Calculated properties

Formula; System; Theory; Remark; Charge state at the electrode's Fermi level [e]; Number of Bader electrons that the electrode gains from the defect; Length of the F atom's shortest bond, to Hf [Å]; Bader charge of the F atom [e]
interstitial F in a stack of amorphous HfO2 between TiN(001) electrodes with 5.2 more O per nm²; 8.8 Å from the electrode's outer plane at interface 1, in the amorphous HfO2, 8.6×10¹³ per cm²; HSE06; one site in one model; -1; -0.32; 2.05; -0.78